Simulation summary

- BaCu2O2 in I41/amd, +4.5% shear strain between [100] and [001]: hybrid DFT (HSE06) (remark: without LO-TO splitting) highest zone-center phonon 609 cm-1
- tetragonal TaVPd₂ in P4mm, tetragonal: DFT (r2SCAN) volume 15.3 Å³/atom
- Hf2MoRu in P4/mmm: DFT (r2SCAN) resistivity from phonons at 300 K (in the basal plane) 11.02 μΩ cm, resistivity from phonons at 300 K (along c) 12.38 μΩ cm, electron-phonon coupling constant λ 0.461, electrons' mean free path at 300 K 7.744 nm
- tetragonal ScMg₂Sb in P4/mmm, tetragonal: hybrid DFT (HSE06) density of states within about 0.2 eV of the Fermi level 0.545 states/eV per atom, mean Fermi velocity 5.452 10⁵ m/s